We ran PBE0-D3(BJ)/SMD//B3LYP-D4 on the aqueous cleavage of the In-As bond of In(OH)2(H2O)-AsH2 (a cluster model of InAs) by acid hydrolysis with H3O⁺ (3 further explicit waters, etchant at 1 mol/L, hydrolysis) (remark: this method missed its lab check; includes the metal's uptake of water; the metal may hold too few waters) and found that its G(reactant complex) − G(separated reactants) at 25 °C is -38.1 kJ mol⁻¹, its Gibbs energy of the first transition state relative to the separated reactants (3 H transfers, 25 °C) is 48.6 kJ/mol, its relative Gibbs free energy of the intermediate at 25 °C (bond not yet cleaved, nothing new on the metal centre apart from water, separated reactants = 0) is 10.0 kJ mol⁻¹, its G(TS2) − G(separated reactants) for the In–As bond-breaking step at 25 °C is 36.9 kJ mol⁻¹ and its ΔG(separated reactants → product complex) at 25 °C is 25.0 kJ mol⁻¹.